Compound; Space group; Case; Theory; Remark; Result
LaTeSe2O; P4/nmm, no. 129; +2.25% biaxial strain in the (001) plane, other dimensions held; r2SCAN; -; "average nearest-neighbor distance 2.595 angstrom; d_min(Se–first shell) 2.554 angstrom; longest center-to-vertex distance in the Se coordination polyhedron 3.270 angstrom"
Sn5Ge6C; Pm, no. 6; -; HSE06; -; V/N 25 Å³/atom
Pt2Cu2Ga; R-3m; -; PET-OMat-S (machine-learned potential); -; "Hill shear modulus 46.86 GPa; polycrystalline Young's modulus (Hill) 127.3 GPa; elastic stiffness coefficient c11 245.5 GPa; elastic stiffness coefficient c12 123.7 GPa; elastic stiffness coefficient c13 96.14 GPa; elastic stiffness coefficient c33 233.4 GPa"
V4ZnC2As; P-6m2; -1.5% uniaxial strain along [11-20]; HSE06; -; theoretical band gap Eg 0.0 eV
hcp elemental ruthenium; P63/mmc, no. 194; -; r2SCAN; -; lowest zone-center optical phonon frequency (negative if imaginary) 192.2 cm⁻¹
Ni2BiSbAs2; P21; -; r2SCAN; -; near-Fermi-level density of states (DOS, window half-width ≈ 0.4 eV) 0.385 states/eV per atom
ZrCo2P2; I4/mmm, no. 139; -; PBEsol+DMFT; -; "max. long-lived d moment (PM state) 0.265 μ_B; largest equal-time local magnetic moment of any d shell 1.342 μ_B; quasiparticle mass enhancement 1.456"
FePt4Pd3; I4/mmm, no. 139; -; LDA; -; magnetic moment per atom 0.0 μB/atom
LaLiF4; P4/mmm, no. 123; -; PET-MAD-S 1.6 (machine-learned potential); -; V/N 14 Å³/atom
V5Pb; Cmmm, no. 65; -; HISS+SOC; -; V/N 14 Å³/atom
Sb3Ga3N5As; P3m1; -; N12; -; near-Fermi-level density of states (DOS, window half-width ≈ 0.4 eV) 0.238 states/eV per atom
Gd4PtHg2Ga; Pmmm, no. 47; -2.25% uniaxial strain along [010]; PBEsol; -; "near-Fermi-level density of states (DOS, window half-width ≈ 0.2 eV) 0.826 states/eV per atom; DOS spin polarization near EF 1.15 %; largest local magnetic moment (spin contribution) 7.027 μ_B; ΔE vs. the undeformed cell 1.634 meV atom⁻¹; uniaxial normal stress (compression negative) -1.129 GPa"
Ru2BiO6; P-31m, no. 162; +3% biaxial strain in the (0001) plane, other dimensions held; r2SCAN; -; "average nearest-neighbor distance 2.030 angstrom; d_min(O–first shell) 1.979 angstrom; longest center-to-vertex distance in the O coordination polyhedron 1.979 angstrom"
SnBi3O7; C2221, no. 20; -; PBEsol; doubtful: the average over energy may be far from the value at the Fermi level itself, and can even change the other way; near-Fermi-level density of states (DOS, window half-width ≈ 0.4 eV) 0.300 states/eV per atom
Mo4AlGeC2; P-6m2, no. 187; +2.4% biaxial strain in the (10-10) plane; vdW-DF3-opt2; -; "near-Fermi-level density of states (DOS, window half-width ≈ 0.2 eV) 0.608 states/eV per atom; ΔE vs. the undeformed cell 16.66 meV atom⁻¹; average in-plane normal stress (+ tensile, − compressive) 8.130 GPa"
CaCo2Si2; I4/mmm, no. 139; -; LAK; doubtful: it includes the strain energy of another functional's geometry; formation enthalpy -0.4 eV per atom